When tetragonal barium calcium germanide BaCaGe (P4/nmm, tetragonal) is calculated with r²SCAN (remark: without LO-TO splitting), the highest-frequency Γ mode without LO–TO splitting is 212 cm-1.
When orthorhombic thallium calcium oxide Tl2CaO4 (Cmcm, orthorhombic) is calculated with r²SCAN (remark: has imaginary modes; without LO-TO splitting), the highest-frequency Γ mode without LO–TO splitting is 561 cm-1.
When Ca2MgMoN4 (Pmn21) is calculated with r²SCAN (remark: without LO-TO splitting), the highest-frequency Γ mode without LO–TO splitting is 883 cm-1.
We ran r²SCAN on hexagonal barium ruthenium tantalum oxide Ba3Ru2TaO9 (P63/mmc, hexagonal) (remark: has imaginary modes; without LO-TO splitting) and found that its highest-frequency Γ mode without LO–TO splitting is 799 cm-1.